Calculated properties

At the rev-vdW-DF2 level, the dissociation of adsorbed CH3OH into adsorbed CH3O and H on Cl-precovered Rh(211) (5.6 Cl atoms per nm²) (slab area 1.07 × 10⁻¹⁴ cm² per cell) (remark: not checked against measurements) shows a reaction energy at infinite separation of the adsorbed species of 0.36 eV.